Tl5Te2Br in I4/mcm, Cl incorporated on the Br sublattice (Cl_Br), 1/4 substitution; DFT (PBEsol); calculated gap between filled and empty levels 0.000 eV
β-ZnMoO4, Br incorporated on the O sublattice (Br_O) (2-fold site), 1/16 substitution; DFT (PBEsol); calculated gap between filled and empty levels 0.406 eV
In6GaPAs6 in Imm2; r2SCAN+SOC; calculated gap between filled and empty levels 0.141 eV
In8PAs6Sb in Cm, Pb incorporated on the In sublattice (Pb_In) (site 8 of 8), 1/16 substitution; HSE06 hybrid DFT; calculated gap between filled and empty levels 0.000 eV